DFT results

formula & space group & system & theory & theoretical bandgap energy [eV] \\
\hline
RhCo & P-3m1 & (10-10) surface, 11.3 Å film & HISS & 0.00 \\
YLuH2O2S2 & Pm & - & HSE06 & 3.76 \\
YZrAs(100) slab & I4/mmm & 6.1-Å-thick slab & PBEsol & 0.00 \\
Sc2FeAg & P4/mmm & - & rMS-RPBEl & 0.00 \\